Calculated properties

At the PBEsol+SOC level, orthorhombic CeAuOS (space group Cmme) (remark: doubtful: the run may have ended in a false, metastable or unconverged electronic or spin state) shows a DOS near EF (about ±0.2 eV) of 1.690 states/eV per atom, a maximum local spin moment of 0.675 μB and a largest orbital moment magnitude on any atom of 0.702 μB.
According to DFT-PBEsol, rhombohedral Ta₃Ti₃Ir₂ (space group R32) has a DOS near EF (about ±0.2 eV) of 0.702 states/eV per atom.
At the PBEsol+SOC level, cubic PtIr₃Al₄ (space group Im3̄m) shows a DOS near EF (about ±0.2 eV) of 0.539 states/eV per atom.
According to DFT (LDA), LaIrFeB2 (space group I-4m2) (on the lattice of ScIrFeB2) has a DOS near EF (about ±0.2 eV) of 0.514 states/eV per atom.
According to DFT-HSE06, trigonal Zr₂N₂Te (space group P3̄m1) (ε = +1.5% along [112̄0], all other strain components zero) has a DOS near EF (about ±0.2 eV) of 0.070 states/eV per atom.
At the DFT-PBEsol level, monoclinic PtCoGa (space group C2/m) shows a DOS near EF (about ±0.2 eV) of 0.968 states/eV per atom, a spin polarization P close to the Fermi level of -64.11 %, a Voigt–Reuss–Hill shear modulus of 69.84 GPa, an isotropic Young's modulus in the Voigt–Reuss–Hill (VRH) scheme of 188.2 GPa, a maximum local spin moment of 1.377 μB and a Poisson's ratio νH in the Hill approximation of 0.348.
According to DFT-r2SCAN, hexagonal MgAuP (space group P6₃/mmc) (at 12 GPa) has a DOS near EF (about ±0.2 eV) of 0.088 states/eV per atom.
According to DFT (LDA), Sr2Fe2OSe2F2 (space group I4/mmm) (spins ferromagnetic) has a DOS near EF (about ±0.2 eV) of 0.572 states/eV per atom, a spin polarization P close to the Fermi level of -40.82 % and a maximum local spin moment of 3.216 μB.